GGA-PBEsol gives the (0001) face of trigonal Te (slab thickness = 21.8 Å) an E_surf of 0.5 J/m².

GGA-PBEsol predicts that the (110) face of B1 AlN (slab thickness = 8.6 Å) has an ionization potential of 4.6 eV. As measured, AlN (P63mc) has an ionisation energy of 9.5 eV (air-exposed epitaxial film, unchanged after sputter and anneal, synchrotron ARUPS).

MACE-MPA-0 (machine-learned potential) gives PtPd2Ni (R3m) a volume per atom of 14 Å^3/atom.

GGA-PBE gives the (110) face of tetragonal N5Sc4Y (I4/m) (slab thickness = 20.4 Å) an electron affinity of 3.7 eV.